Calculated properties

According to HSEsol, the neutral H_i defect in Hf2ZrInC [No. 123] (30-atom cell) has a N(E) within ~0.4 eV of E_F of 0.380 states/eV per atom.

According to SevenNet-l3i5 (machine-learned potential), the C_B defect in CaB12Sn [No. 225] (1 in 48) has an energy of substitution of 0.59 eV.

At the r2SCAN level, the (0001) Ba2Ca7 surface [No. 162] (9.7 Å film) shows a calculated VBM–CBM gap of 0.00 eV.

At the mBEEF level, the neutral Pt_i defect in PtSeTe [No. 156] (45-atom cell) shows a N(E) within ~0.4 eV of E_F of 0.370 states/eV per atom.

At the v2-sregTM level, Fe2Co [No. 164] shows a net magnetization of 2.31 μB per atom.

According to PBEsol, the (11-20) surface of Mg4PtSi2 [R-3m] (6.6 Å film) has a work function φ of 3.99 eV.

At the rev-vdW-DF2 level, Sn3Ge5C2 [Imm2] shows a volume of 22.2 Å³/atom.

According to HSE06, the Al_Si defect in KEuSiS4 [No. 11] (1 in 4) (remark: doubtful: it includes the strain energy of another functional's geometry) has an energy of substitution of -0.04 eV.

According to r2SCAN, NbMo5CN5 [Pm] has a volume of 10.2 Å³/atom.

According to r2SCAN, the neutral V_Sb defect (4-fold site) in La2ZrRh4Sb3 [No. 115] (30-atom cell) has an average nearest-neighbor outward relaxation at the defect site of -0.295 angstrom and a greatest distance moved by any host atom of 0.299 angstrom.

At the HSE06+D3(BJ) level, the Y_Ti defect in titanium trisulphide [No. 11] (1 in 8) shows an energy of substitution of -0.04 eV.

According to SevenNet-0 (machine-learned potential), Zn2InSb2 [No. 164] has an elastic constant C11 of 41.20 GPa, an elastic constant C12 of 19.78 GPa, an elastic constant C13 of 22.14 GPa, an elastic constant C33 of 31.70 GPa and an elastic constant C44 of -1.29 GPa.

At the r2SCAN level, a (11-20) film of TiRhGe (about 9 Å thick (on the ordered crystal's own axes), with Ir for the outermost Rh) shows a N(E) within ~0.2 eV of E_F of 0.738 states/eV per atom.

At the r2SCAN level, a (0001)-oriented slab of Sc4Ir2Si (about 15 Å thick (on the ordered crystal's own axes), with Ti for the outermost Sc) shows a N(E) within ~0.2 eV of E_F of 0.324 states/eV per atom, a degree of spin polarisation around E_F of -42.73 % and a maximum spin magnetic moment on a single atom of 0.763 μB.

At the r2SCAN level, the (001) VCr2Pt8 surface [No. 71] (5.8 Å film) shows a work function φ of 5.01 eV.

According to r2SCAN, the (100) surface of MgScHf [P4/nmm] (9.5 Å film) has a mean distance to the closest neighbouring atom of 3.063 angstrom, a slab thickness between the outermost nuclei of 8.441 angstrom and a closest atom–atom distance of 2.934 angstrom.